{"formula": "CuAu3", "sg": "I-43m", "case": "(110) surface", "xc": "DFT-r2SCAN", "surface energy per unit area [J/m²]": 1.06}